Q: What does RPBE ΔSCF on r2SCAN+rVV10 geometries give for a C atom (bonded to H and 2 N; C-N 1.33 to 1.35 Å) of intact adsorbed 1,2,4-triazole on ruthenium (0001) bearing a complete H adlayer in the fcc positions (coverage 0.99 per nm²) (remark: not checked against measurements)?
A: The core-level C 1s binding-energy shift (relative to C bonded to H and 2 N in gaseous triazole, 1.32 and 1.36 Å from its heavy neighbours, after adding the adsorbate-free surface's work function) is -1.30 eV.

Q: What does PBEsol ΔSCF on r2SCAN+rVV10 geometries give for a C atom (in C7H9Ru; bonded to 3 H and C) of the adsorbed product of the step O-H* + Ru(EtCp)(dmpd) → O-Ru(EtCp)* + Hdmpd (dmpd = 2,4-dimethylpentadienyl) on SiO2(101) (α-cristobalite, single SiOH: 4.9 nm⁻²) (coverage 0.61 per nm²) (remark: not checked against measurements; the product may have lower forms)?
A: The core-level C 1s binding-energy shift (relative to C bonded to 3 H and C in gaseous Ru(EtCp)(dmpd), 1.52 Å from its heavy neighbour) is -0.12 eV.